Calculations on cubic zinc-blende Ga0.75Sc0.25N with 12.5% of the cations substituted by Y (unstressed, disorder represented by a single Ga30Sc12Y6N48 quasirandom cell) with HSE06 on r2SCAN+rVV10 geometries (remark: not checked against measurements) yield a ΔEv relative to wurtzite (anion alignment) of -0.13 eV and a CBM offset from the wurtzite phase with alignment at the anions of -0.18 eV.
With PBE0-D3(BJ)//ωB97X-D3(BJ), we obtain for the gas-phase ligand exchange Mo(N(CH3)2)4 + BH3 → MoH(N(CH3)2)3 + BH2N(CH3)2 (remark: not checked against measurements) a TS enthalpy at 298 K vs. separated reactants (triplet path, step 2 of 2) of -111.5 kJ/mol.